First-principles data

With HSE06 hybrid DFT, we obtain for NbAl (space group P4/nmm) a theoretical E_gap of 0.0 eV.
With HISS, we obtain for Mg2Cd3S5(11-20) surface (space group R-3m) (5.6 Å film) a theoretical E_gap of 0.7 eV.